First-principles data

- fluorinated wurtzite ZnO(0001), with 5.6 bridging F per nm², C atom (in C3H9Si; bonded to 3 H and Si; one of 3 alike) of reacted SiMe3Cl (split into C3H9FSi (with F from the slab, with no bond to the surface) and Cl (on Zn)), coverage 0.92 per nm²: HSE06 ΔSCF on r²SCAN+rVV10 geometries (remark: its lab check passed, but had no case like this; the slab has an unscreened polarization field; the slab's own field lowers the top's lines by roughly 0.2 eV against the substrate's; other products may be lower) BE(C 1s) relative to E<sub>vac</sub> of the surface prior to adsorption (single-line experimental calibration) 289.96 eV
- H<sub>2</sub>O<sub>2</sub>/HF oxidation of the Ge-Ge bond in Ge(GeH<sub>3</sub>)<sub>2</sub>(OH)-GeH<sub>3</sub>, a cluster model of germanium, in water, nonconcerted oxidation, 3 additional explicit H₂O, 1 M preformed etchant complex: ωB97M-V/SMD//B3LYP-D4 (remark: this method missed its lab check) E<sub>el</sub>(reactant complex) − E<sub>el</sub>(separated reactants) -39.2 kJ mol⁻¹, ΔE<sub>elec</sub> of the intermediate (adduct) vs. separated reactants -26.6 kJ mol⁻¹, ZPE-uncorrected electronic energy of TS2 relative to separated reactants, Ge-O forming, Ge-Ge and O-O breaking plus H transfer 95.6 kJ mol⁻¹, relative electronic energy of the product complex (separated reactants set to zero) -419.1 kJ mol⁻¹
- amorphous InGaO_x (In/Ga = 2/1), O atom (bonded to 2 In and 1 Ga; 2.52 Å from the defect) at interstitial H (charge +1; as a hydroxyl; nearest metals Ga at 2.6 Å, In at 2.7 Å, In at 2.8 Å, In at 2.8 Å and Ga at 3.1 Å): HSE06 on r²SCAN geometries (remark: such values missed their lab check; a learned potential made the glass) C_Q(¹⁷O) 5.43 MHz
- Si<sub>0.5</sub>Ge<sub>0.5</sub>(100) with dimer Si sites terminated by OH and dimer Ge sites by H, in a side-to-side alternating pattern along the row, reaction O-H* + ZnEt2 → O-ZnEt* + C2H6 (first ligand exchange), 1.22 nm² slab cell: r²SCAN+rVV10 (remark: this method missed its lab check on barriers; one random arrangement of the alloy) barrier height referenced to the adsorbed state 0.81 eV, transition state energy with respect to the isolated reactants -0.03 eV, reverse barrier height with respect to the products in their adsorbed state 1.69 eV, energetic span of the reaction path, desorption included (largest rise from any state to a later one) 0.81 eV
- (101)-oriented alpha-cristobalite SiO<sub>2</sub> with 4.9 Q3 Si-OH surface sites per nm², band of the symmetric C-H stretch of CH3 bonded to Si (3 modes per cell) at the reacting site before the step O-SiMe3* + AlCl3 → O-AlCl2* + SiMe3Cl (earlier: SiMe3(NMe2) binds at O-H and loses NMe2 as HNMe2), lateral cell size 1.6 nm²: r²SCAN+rVV10 (remark: such values missed their lab check in r2SCAN+rVV10) intensity-weighted average harmonic wavenumber 3008 cm-1, ν<sub>anh</sub> (Morse estimate) 2882 cm-1, harmonic freq. (deuterated, H → D) 2162 cm-1
- α-Al2O3 (R-3c), C on Al's site next to Ge on Al's site, in its lowest form at each charge: hybrid DFT (HSE06) (remark: not checked against measurements) V<sub>rel</sub> (q = +2, E<sub>F</sub> = VBM) 3.3 Å³, relaxation volume of the defect with charge +2, electron chemical potential at the CBM 19.7 Å³, dΔE_f/dε for (001) in-plane biaxial strain (positive in tension), q = +2, ε<sub>F</sub> = 0 at the VBM 195 meV/%, strain derivative of the defect formation energy under uniaxial tension along [100], charge state +2, Fermi level at the VBM 68 meV/%
- Si2Cl6 adsorbed on Si-terminated tetragonal MoSi2(112) precovered with 3.0 (Cp) per nm², 1.65 nm² cell: rev-vdW-DF2 (remark: the search may have missed a lower arrangement of the layer) longest Cl-Si bond length in the adsorbate 2.07 angstrom, silicon–silicon bond length in the adsorbate 2.34 angstrom
- amorphous GaZnO_x (Ga/Zn = 2/1), Ga atom (bonded to 4 O; 3.75 Å from the defect) at an O vacancy holding two H (charge 0; as two H on metals; the missing O was bonded to 3 Ga; nearest metals Ga at 1.8 Å, Ga at 2.1 Å, Ga at 2.2 Å, Zn at 3.4 Å and Ga at 3.5 Å): HSE06 on r²SCAN geometries (remark: such values missed their lab check; a learned potential made the glass) ⁷¹Ga quadrupole coupling C_Q (eQV_zz/h) 25.4 MHz
- clean Ru(0001), band of the skeletal bend at CH bonded to two C, Pt and Ru (the lower in wavenumber of 2 such; one mode per cell) at the reacting site after the step Pt(MeCp)Me3 → C9H15Pt* + H* (Pt(MeCp)Me3 dissociates at a C-H bond of the ring's methyl), lateral cell size 1.0 nm²: rev-vdW-DF2 (remark: not checked against measurements; the product may have lower forms) surface-normal component of the infrared intensity per cell 0.0 km/mol
- the gas-phase ligand exchange WO2Cl2 + Ga(CH3)3 → WO2(CH3)Cl + Ga(CH3)2Cl: ωB97X-D3(BJ) entropy of activation at 298 K and 1 bar from the separated reactants, singlet pathway -200.9 J/(mol K), change in zero-point energy from the separated reactants to the singlet-path transition state 7.3 kJ mol⁻¹
- Ge dangling bond backed by two Si and one Ge near the interface of SiO<sub>2</sub> on relaxed Si<sub>0.5</sub>Ge<sub>0.5</sub>(001), 0.5 Å into the Si0.5Ge0.5 from interface 2, total charge 0, reaction: Ge-H + H2O → Ge-OH + H2: r²SCAN + harmonic transition-state theory (remark: one path at one site in one model; only H's modes are counted; no tunnelling; not checked against measurements) forward H/D kinetic isotope effect at 125 °C 4.2, forward H/D kinetic isotope effect at 400 °C 2.6
- Re single atom + V_S(top) + V_S(bottom), same column, in free-standing 1H-NbS<sub>2</sub> monolayer, adatom at its binding site: rev-vdW-DF2 (remark: the same calculation in r2SCAN+rVV10 missed its lab check) distance of the atom from the monolayer mid-plane 1.29 angstrom
- amorphous InGaZnO_x (In/Ga/Zn molar ratio 1/3/6), O atom (bonded to 2 In and 1 Zn at 1.95 to 2.13 Å), quenched structure 7, no defects: HSE06 on r²SCAN geometries (remark: such values missed their lab check; a learned potential made the glass) C_Q(¹⁷O) 2.65 MHz
- monoclinic zirconia, Y–F complex (Y<sub>Zr</sub>–F<sub>O</sub>), charge -1, spin 1/2, on the O site with 3 Zr at a mean 2.09 Å, about C1 symmetry, nucleus: Zr with 7 O at 2.08 to 2.26 Å, 3.24 Å from the atom with the most spin: r²SCAN on HSE06 geometries (remark: not checked against measurements) ⁹¹Zr quadrupole coupling constant C<sub>Q</sub> -15.0 MHz
- bare Al(111), ordered monolayer of the thiol C11H24OS (R-SH → RS* + ½ H2, R = 11-hydroxyundecyl), 4.84 molecules per nm², 1 per cell: rev-vdW-DF2 (remark: not checked against measurements; a thicker slab binds a little more weakly) reaction energy per molecule relative to the uncoated surface and gas-phase molecules (negative = favorable) -2.09 eV, reaction energy per unit area relative to the uncoated surface and gas-phase molecules (negative = favorable) -10.1 eV/nm²
- reaction AlI<sub>2</sub>* + NiCl<sub>2</sub>* → AlClI<sub>2</sub>* + NiCl* on the Al-terminated NiAl(100) surface: harmonic transition-state theory on optB88-vdW//rev-vdW-DF2 (remark: the same calculation in rev-vdW-DF2 missed its lab check on barriers; a lower minimum than the products' lies just after the saddle) common logarithm of the rate constant of the back reaction in s⁻¹ per site, at 300 °C and unit coverages 8.3
- amorphous InGaZnO_x (In/Ga/Zn molar ratio 2/1/3), In atom (bonded to 6 O; to 5 O without the defect; 3.88 Å from the defect) at interstitial H (charge -1; as H on metal; nearest metals Zn at 1.7 Å, Zn at 1.7 Å, Zn at 2.5 Å, Zn at 2.7 Å and In at 3.0 Å): DFT (r2SCAN) (remark: not checked against measurements; a learned potential made the glass; usually not the lowest form at this charge; includes a lasting rearrangement of the glass; without the cell's charged background, about 0.2 eV higher per unit of positive charge; with the core hole its sign may differ) In 1s BE shift (initial state only) vs. mean In BE of the defect-free film -0.56 eV, initial-state indium 1s core-electron binding energy minus that of the same atom without the defect -0.72 eV
- gaseous Co(acac)(CO), name: (acetylacetonato)(carbonyl)cobalt: binary-encounter-Bethe (BEB) theory on Hartree-Fock orbitals with an ωB97M-V threshold (remark: not checked against measurements) total electron ionization cross section at 8 eV 0.0112 Å², total electron ionization cross section at 10 eV 0.268 Å², total electron ionization cross section at 12 eV 0.756 Å², total electron ionization cross section at 15 eV 1.78 Å², total electron ionization cross section at 20 eV 4.91 Å², total electron ionization cross section at 30 eV 10.7 Å²
- CH<sub>3</sub>CH<sub>2</sub>CH<sub>2</sub>(ads) → CH<sub>3</sub>CHCH<sub>2</sub>(ads) + H(ads) on Al-terminated D023-ZrAl<sub>3</sub>(110): r²SCAN+rVV10//rev-vdW-DF2 (remark: not checked against measurements) energy of reaction with all species adsorbed separately 0.14 eV
- the reaction CH2CH2NCH2* → C2H4* + CH2N* on Al-terminated Ni2Al3(10-11): rev-vdW-DF2 (remark: this method missed its lab check) activation barrier relative to the adsorbed reactant 0.95 eV
- unimolecular decomposition of the isolated, weakly bound TiCl<sub>4</sub>(AsH<sub>3</sub>)⁻ complex to TiCl<sub>4</sub>⁻ and AsH<sub>3</sub>: ωB97M-V//ωB97X-D3(BJ) (remark: not checked against measurements; unsure, as CCSD(T) disagrees) ΔE<sub>diss</sub>(0 K) 0.14 eV
- Si at the C site near the SiO<sub>2</sub>/polar 4H-SiC interfaces, model no. 3, 3.8 Å into the 4H-SiC from interface 1, the Si face, (0001), of 4H-SiC against SiO2, at a site bonded to 4 Si, Fermi level at the VBM of 4H-SiC, against Si and graphite: HISS (remark: one site in one model; not checked against measurements) formation energy of the +2 charge state 3.74 eV, formation energy of the +1 charge state 3.53 eV, formation energy of the 0 charge state 3.98 eV
- the reaction Mo(CH3)Cl4* + H* → MoCl4* + CH4* on Mo(111): harmonic transition-state theory on rev-vdW-DF2 (remark: this method missed its lab check on barriers; the path may rise further; a lower minimum lies just before the saddle; only an estimate, as no saddle converged; further bonds break past the saddle) log10 of the forward rate coefficient in s⁻¹ per surface site at 200 °C, for unit coverages of the reactants 10.5, log10 of the forward rate coefficient in s⁻¹ per surface site at 300 °C, for unit coverages of the reactants 11.6, log10 of the forward rate coefficient in s⁻¹ per surface site at 400 °C, for unit coverages of the reactants 11.9
- wurtzite aluminum nitride, vacancy–Ga complex (v<sub>Al</sub>–Ga<sub>Al</sub>), spin state with total moment 2 μB for defect charge +1 and 3 μB for defect charge 0: r²SCAN + one-dimensional multiphonon theory with HSE06 coupling (remark: may be a broken-symmetry spin state; such values missed their lab check badly, and real capture can be far faster) hole capture cross section by direct multiphonon emission at 300 K for the defect in charge state 0 4.4e-15 cm²
- biaxially strained (−3.0%) clean Ge(001)-(2×1), neutral Bi atom on Ge's site, 1.20 nm² slab cell: HSE06-D3(BJ)//r²SCAN+rVV10 (remark: r2SCAN+rVV10 missed its lab check; includes a rearrangement of the surface) segregation energy from layer 9 to the surface layer, negative if favorable -2.09 eV, segregation energy to the 3rd atomic layer from the 9th, under a dimer row (negative = energetically favored) -0.44 eV
- β-gallium oxide, Pb-for-Ga substitution, 6-fold O-coordinated Ga site, mean distance 2.00 Å, total magnetic moment 0 μB for q = +1 and 1 μB for q = 0: HISS + one-dimensional multiphonon theory with HSE06 coupling (remark: one charge is never the lowest (negative U); from an extrapolated curve; near or past the s-wave limit, so it only shows fast capture; such values missed their lab check badly, and real capture can be far faster) electron capture cross-section σ<sub>n</sub> at 300 K via direct multiphonon emission, defect charge q = +1 before capture 2.4e-12 cm²
- beta-silicon nitride, Ti–B complex (Ti<sub>Si</sub>–B<sub>Si</sub>), lowest formation energy configuration for each q: DFT (r2SCAN) (remark: the supercell may bias an open shell's anisotropy; not checked against measurements) lowest eigenvalue of the elastic dipole tensor in charge state 0 (positive for lattice expansion) -2.9 eV, intermediate eigenvalue of the elastic dipole tensor in charge state 0 (positive for lattice expansion) -2.9 eV, elastic dipole tensor, max. principal value (q = 0, > 0 for expansion) 4.8 eV
- elementary step H<sub>2</sub>O* + Cl* ⟶ HCl* + OH* on Cl-precovered Ir(111) at 7.8 Cl per nm², simulation cell of 1.03 nm² in the surface plane: r²SCAN+rVV10//rev-vdW-DF2 (remark: not checked against measurements; the layer rearranges into a higher form than its reference, and a lower one may exist; the search may have missed a lower arrangement of the layer) energy of reaction with all species adsorbed separately 1.34 eV
- Cl on O's site in amorphous In-Ga-Zn oxide (In:Ga:Zn = 1:1:4), at an O site originally bonded to Zn at 1.91 Å, Zn at 1.92 Å, In at 2.08 Å: HSE06 (relaxed in HSE06) (remark: a learned potential made the glass; not checked against measurements; one site in one model; one of its charges may have a lower form; includes a lasting rearrangement of the glass) (−/+) defect level below the bottom of the conduction band -0.78 eV
- copper dialuminide (I4/mcm), Mn_Cu-H_i pair, θ phase, supercell of 96 sites, pair separation 1.60 Å, 3 common host neighbours, H coordinated by 3 Al: PBEsol on rescaled r²SCAN geometries (remark: not checked against measurements; the functionals find different magnetic states; may not be converged with the k-mesh) E<sub>bind</sub> (> 0 attractive, < 0 repulsive) 0.327 eV
- O vacancy with added N near the amorphous HfO<sub>2</sub>/amorphous InGaZn<sub>4</sub>O<sub>7</sub> interface, 1.0 Å from interface 1 on the amorphous HfO<sub>2</sub> side: hybrid DFT (HSE06) (remark: one site in one model; a metastable level; includes a wider rearrangement of the stack; this method missed its lab check) E<sub>t</sub> − E<sub>v</sub> (+5/+4), a-InGaZn<sub>4</sub>O<sub>7</sub> 2.38 eV
- amorphous GaZnO_x (Ga/Zn = 1/5), Zn atom (bonded to 3 O and 1 H; to 4 O without the defect; 1.71 Å from the defect) (the higher in coupling of 2 such) at an O vacancy holding two H (charge 0; as two H on metals; the missing O was bonded to 1 Ga and 3 Zn; nearest metals Ga at 1.8 Å, Zn at 2.0 Å, Zn at 2.7 Å, Zn at 2.8 Å and Zn at 3.1 Å): LAK on r²SCAN geometries (remark: such values missed their lab check; a learned potential made the glass) ⁶⁷Zn NQCC (C_Q) 10.0 MHz